Computed values

* Mg₂Hg₃Zn₂SbTe₆ (P1, #1), far pair: HSE06 (remark: doubtful: it includes the strain energy of another functional's geometry) pair binding energy (negative = bound) 0.376 eV
* (100)-oriented Nb₂TiVO₈ surface (Imm2, #44), 10.0 Å film: PBEsol (remark: doubtful: a label or description may not fit the structure that was computed) vacuum work function 4.7 eV
* Mg2BN2Br, (010) film, about 10 Å thick, with Al for the outermost B: HSE06 E_vac − E_VBM 5.7 eV
* BeHg4Te5 (Cm), (010) surface, 4.5 Å film: PBEsol E_vac − E_VBM 5.1 eV
* GdNiAl (P6̄2m, #189): PBEsol average volume per atom 18 Å^3/atom
* CoPt₃Ni₃ (R3m, #160): EAM (force field) second-order elastic constant C44 58.24 GPa, Hill-averaged Poisson ratio 0.359, isotropic aggregate VP 4.219 km/s, speed of sound (shear waves, polycrystal) 1.980 km/s, elastic Debye temperature θD 284.9 K
* NbWMo₆ (P4/mmm, #123): r2SCAN mean density of states in a window of roughly ±0.4 eV centred on EF 0.469 states/eV per atom
* (001)-oriented Pt₆Ni₅P surface (Immm, #71), 11.5 Å film: PBEsol magnetic moment per atom 0.3 μB/atom
* BaCo₂P₄ (I4/mmm, #139): SG4 calculated E_gap 0.0 eV
* V8Pt, (101) film, about 11 Å thick ({310} on the underlying cubic axes), with Nb for the outermost V: HSE06 calculated E_gap 0.0 eV
* YCuP, film, in (112̄0) orientation,, about 8 Å thick (on the ordered crystal's own axes): r2SCAN vacuum work function 3.9 eV
* RuPdGeSi (Pmn21), Pb substituting for Si, 1 in 8: r2SCAN calculated occupied-unoccupied gap 0.000 eV